Q: What does rev-vdW-DF2 give for NbReS2Se2 (P-6m2) (+2% uniaxial strain along [1-100], other dimensions held)?
A: The density of states within about 0.2 eV of the Fermi level is 0.727 states/eV per atom, the energy relative to the unstrained cell is 3.390 meV/atom and the uniaxial stress, positive in tension is 2.812 GPa.

Q: What does DFT-LDA give for Ge2 Ir1 Ni3 Si2 (No. 6) (+3% biaxial strain in the (001) plane, other dimensions held)?
A: The density of states within about 0.2 eV of the Fermi level is 0.303 states/eV per atom, the energy relative to the unstrained cell is 29.13 meV/atom and the mean in-plane stress, positive in tension is 11.10 GPa.